[DFT-r2SCAN] monoclinic Ca4YScSe6 (space group C2/m): heat of formation = -2.16 eV/atom
[DFT-HSE06] orthorhombic Sc4Nb3Se (space group Cmmm): heat of formation = 0.21 eV/atom
[DFT (LDA)] trigonal MgLaNi2As2 (space group P-3m1): heat of formation = -0.84 eV/atom
[DFT-HSE06] tetragonal KCuInGaTe4 (space group I-4) (remark: doubtful: it relaxed to a cell whose proportions differ from the given one's by over 8%): heat of formation = -0.51 eV/atom
[vdW-DF-cx] orthorhombic Zr3GeO8 (space group Pmmm): heat of formation = -3.19 eV/atom
[DFT-PBEsol] Cs2NaCdF6 (space group Fm-3m): heat of formation = -2.34 eV/atom
[optB86b-vdW] Bi3AsSe3Te3 (space group R3m) (remark: doubtful: it includes the strain energy of another functional's geometry): heat of formation = -0.25 eV/atom
[DFT-r2SCAN] triclinic In2SnGeAs2 (space group P1): heat of formation = 0.02 eV/atom